Task: estimate the DFT-PBEsol result for the band of the Si-O stretch of O bonded to Hf and Si (mixed with the symmetric Hf-O stretch of O bonded to Hf and Si; the higher in wavenumber of 2 such; one mode per cell) at the reacting site after the step O-H* + O-HfI3* → (O)2HfI2* + HI (earlier: HfI4 binds at O-H and loses I as HI) on amorphous SiO2 surface model (OH coverage = 4.1 nm⁻²) (cell area 1.5 nm²) (remark: not checked against measurements; one small patch, and a learned potential made the glass; the product may have lower forms; rough, from few k-points).
Answer: in-plane infrared intensity I_x + I_y per cell 290 km/mol

Task: estimate the DFT-PBEsol result for the band of the symmetric Hf-Cl stretch of Cl bonded to Hf (one mode per cell) at the reacting site after the step HfCl3* → HfCl2* + Cl* (earlier: HfCl4 dissociates at its bond to Cl) on clean Si(100)-p(2×2) with buckled dimers (cell area 1.2 nm²) (remark: not checked against measurements; the product may have lower forms).
Answer: surface-normal component of the infrared intensity per cell 11 km/mol